Vashishta (force field) predicts that moissanite-6H (SiC) (input structure: variant 2 in space group P63mc) has a ΔE (vs. P3m1 phase) of 1.35 meV per atom.

r2SCAN gives ordered In0.5Al0.5N (I-42d) a ΔE (vs. P3m1 phase) of -98.13 meV per atom.

revTPSS predicts that zinc-blende Si0.5Ge0.5 has a ΔE (vs. P3m1 phase) of 7.80 meV per atom.

RPBE gives CuAu-I ordered In0.5Ga0.5As (remark: doubtful: it includes the strain energy of another functional's geometry) a ΔE (vs. P3m1 phase) of -17.95 meV per atom.